| crystal | space group | case | functional | surface energy per unit area [J/m^2] |
|---|---|---|---|---|
| orthorhombic RhSnS | Pbca | (100)-oriented surface | r2SCAN meta-GGA | 1.11 |